Calculations on the reaction CH3OH* → CH3O* + H* on Rh(111) precovered with 1.9 (MeCp) per nm² (1.57 nm² cell) with optB88-vdW//rev-vdW-DF2 (remark: the same calculation in rev-vdW-DF2 missed its lab check on clean surfaces' barriers; any barrier to entering the layer is left out) yield an ETS relative to the gas-phase reactant of 0.06 eV.

With RPBE//rev-vdW-DF2, we obtain for the reaction Ru(CH2CHCH2)2(cod)* → Ru(CH2CHCH2)2* + cod* on Ru(0001) precovered with 7.5 CO per nm² (1.59 nm² cell, cod: 1,5-cyclooctadiene) (remark: only an estimate, as no saddle converged) an ETS relative to the gas-phase reactant of 4.69 eV.

Calculations on the decomposition of surface-bound N2H4 to surface-bound NH2NH and H on Mo(321) with 7.2 coadsorbed Cl atoms per nm² (A = 1.11 nm²) with RPBE//rev-vdW-DF2 (remark: any barrier to entering the layer is left out) yield an ETS relative to the gas-phase reactant of 0.12 eV.

With r²SCAN+rVV10//rev-vdW-DF2, we obtain for the formation of CH3CHOH* and H* from CH3CH2OH* on the Ir(111) slab with Cp preadsorbed at a surface density of 1.9 nm⁻² (A = 1.61 nm²) (remark: the same calculation in rev-vdW-DF2 missed its lab check on clean surfaces' barriers; the layer has a lower arrangement that the search missed; any barrier to entering the layer is left out) an ETS relative to the gas-phase reactant of -0.15 eV.

Calculations on the reaction Ti(N(CH3)2)2Cl2* → Ti(CH3NCH2)(N(CH3)2)Cl2* + H* on Si-terminated C54-TiSi2(111) precovered with 8.8 Si per nm² (A = 1.36 nm²) with RPBE//rev-vdW-DF2 yield an ETS relative to the gas-phase reactant of 1.55 eV.